Simulation summary

r²SCAN+rVV10 gives Ni4Cu5Sn3 (P3m1) an electronic density of states near the Fermi level (within about 0.4 eV) of 0.444 states/eV per atom.
DFT (PBEsol) predicts that Ti3S (P6322) (remark: doubtful: the average over energy may be far from the value at the Fermi level itself, and can even change the other way) has an electronic density of states near the Fermi level (within about 0.2 eV) of 0.686 states/eV per atom.